Computed values

At the PET-OMAD-S+D3(BJ) (machine-learned potential) level, YScGaN3 (yttrium scandium gallium nitride) (P3m1, No. 156) shows an energy of formation of -1.44 eV/atom.

At the DFT (r2SCAN) level, GaGe (P63/mmc) shows an energy of formation of 0.24 eV/atom.

At the DFT (PBEsol) level, HfNbO4 (hafnium niobium oxide) (C2/m, No. 12) (remark: doubtful: it includes the strain energy of another functional's geometry) shows an energy of formation of -2.98 eV/atom.

At the DFT (PBEsol) level, CaHfNi10 intermetallic (P6/mmm, No. 191) shows an energy of formation of -0.19 eV/atom.